Compound & Method & Remark & Activation barrier from the separately adsorbed reactants [eV] \\
\hline
reaction HfCp2N* + H* → HfCpN* + CpH* on Hf/N-terminated HfN(100) & RPBE//rev-vdW-DF2 & an adsorbate's ring lies on the surface, and has nearly left its metal; the saddle is only one stage's, and another may be higher; the barrier may be far too high, as the path may not begin at the reactant's lowest pose; DFT didn't follow the whole path & 1.85 \\
the reaction NH3* + Cl* → NH2* + HCl* on Al/Cu-terminated θ-CuAl2(101) & optB88-vdW//rev-vdW-DF2 & the same calculation in rev-vdW-DF2 missed its lab check & 1.38 \\